| Crystal | Space group | System | Method | Workfunction [eV] |
|---|---|---|---|---|
| Zr4O | R-3 | (2-1-13) surface | r2SCAN+rVV10 | 3.70 |
| PdAl2 | Fm-3m | (111) surface | DFT (r2SCAN) | 4.13 |
| Ti5Si4 | P41212 | (302) surface | DFT (PBEsol) | 4.38 |
| Ca₂Rh₃Al₅ | Ibam, no. 72 | (0 1 0) facet | DFT (r2SCAN) | 3.66 |
| Y₃CuSn₂ | Pnma, no. 62 | (1 0 1) facet | r2SCAN+rVV10 | 3.06 |
| Ca₂Eu₂In₂N | I4₁/amd, no. 141 | (1 0 1) facet | DFT (r2SCAN) | 2.61 |
| Rh₃Cd₂Sn | Cmmm, no. 65 | (1 5 1) facet | DFT (r2SCAN) | 4.38 |
| Fe₃Al₂B₂ | Cmmm, no. 65 | (1 1 1) facet, no spin | DFT (r2SCAN) | 4.97 |